Simulation summary

We ran EAM (force field) on MgFePt2 (P4/mmm) (+1% biaxial strain in the (001) plane, other dimensions held) (remark: doubtful: it relaxed to a cell whose proportions differ from the given one's by over 8%) and found that its lowest optical phonon at the zone centre (negative if imaginary) is 68.22 cm⁻¹.